{"formula": "hexagonal Sc4C2SbSe", "sg": "P-6m2", "xc": "PBEsol + SOC", "resistivity at 300 K [μΩ cm]": 59.0}
{"formula": "A15 IrV3", "xc": "PBEsol + SOC", "resistivity at 300 K [μΩ cm]": 27.0}
{"formula": "orthorhombic AlCu4Y", "sg": "Cmmm", "xc": "DFT-r2SCAN", "resistivity at 300 K [μΩ cm]": 11.0}
{"formula": "tetragonal Hf3Te2", "sg": "I4/mmm", "xc": "PBEsol + SOC", "resistivity at 300 K [μΩ cm]": 64.0}
{"formula": "trigonal Cu2TiP2", "sg": "P-3m1", "xc": "DFT-r2SCAN", "resistivity at 300 K [μΩ cm]": 30.0}
{"formula": "orthorhombic PdCa3", "sg": "Pnma", "xc": "DFT-r2SCAN", "resistivity at 300 K [μΩ cm]": 26.0}
{"formula": "tetragonal Sn2Sc", "sg": "I4_1/amd", "xc": "PBEsol + SOC", "resistivity at 300 K [μΩ cm]": 29.0}
{"formula": "hexagonal Cu4Zr3Si2", "sg": "P-62m", "xc": "DFT-r2SCAN", "resistivity at 300 K [μΩ cm]": 76.0}